Computed values

r²SCAN+rVV10 run on MgLa₂Ni₄Sb₃ [P-4m2, #115], neutral La vacancy, 30 atoms per supercell, pure elements as reference finished: energy of formation = 4.21 eV
r2SCAN run on TaWMoP3 [Pmm2], neutral Ta interstitial, 48-atom cell, from the pure elements finished: energy of formation = 6.86 eV
SevenNet-l3i5 (machine-learned potential) run on MgTiTa2O8 [C2], neutral O vacancy (next to 1 Ta and 1 Ti), 24-atom cell, from the pure elements finished: energy of formation = 5.20 eV
HSE06 run on Ti₂Si [P31m, #157], neutral Ti vacancy (11-fold site), 27-atom supercell, Si-rich conditions (remark: doubtful: it includes the strain energy of another functional's geometry) finished: energy of formation = 3.14 eV
N12 run on RuIrO₄ [Cmmm, #65], neutral Ru-on-Ir antisite, 24 atoms per supercell, pure elements as reference finished: energy of formation = -0.69 eV
WC run on InGa₂Al₃As₆ [Pmm2, #25], neutral As self-interstitial, 24 atoms per supercell, pure elements as reference (remark: doubtful: it includes the strain energy of another functional's geometry) finished: energy of formation = 2.97 eV
PBEsol run on MgAuSe₂O₆ [P-1, #2], neutral O vacancy (2-fold site), 30 atoms per supercell, pure elements as reference (remark: doubtful: it relaxed to a cell whose proportions differ from the given one's by over 8%) finished: energy of formation = 1.71 eV
r2SCAN run on CdHg₅Te₆ [P1, #1], neutral Te vacancy (site 1 of 6), 24 atoms per supercell, pure elements as reference finished: energy of formation = 1.20 eV
optB88-vdW run on CaRu2P2 [I4/mmm], neutral Ru vacancy, 25-atom cell, from the pure elements (remark: doubtful: it includes the strain energy of another functional's geometry) finished: energy of formation = 1.42 eV
MACE-MPA-0 (machine-learned potential) run on Ag₅Pb₂O₆ [P-31m, #162], neutral interstitial B, 26 atoms per supercell, pure elements as reference finished: energy of formation = -3.27 eV
PET-OMat-S (machine-learned potential) run on Cd₂Zn₂STe₃ [Pm, #6], neutral Te-on-S antisite, 32 atoms per supercell, pure elements as reference finished: energy of formation = 0.52 eV
AM05 run on Sc₅As₃ [P6₃/mcm, #193], neutral As self-interstitial, 32-atom supercell, As-rich conditions (remark: doubtful: it includes the strain energy of another functional's geometry) finished: energy of formation = -1.60 eV